First-principles data

Formula & Space group & System & Functional & Average nearest-neighbor outward relaxation at the defect site [angstrom] & Maximum atomic displacement in the host lattice [angstrom] \\
\hline
hexagonal ordered W$_{0.25}$Mo$_{0.75}$Se$_2$ & #187 & point defect Se$_{Mo}^{0}$ (site 2 of 2), 36-atom cell & PBE+D3(BJ) & 0.141 & 0.192 \\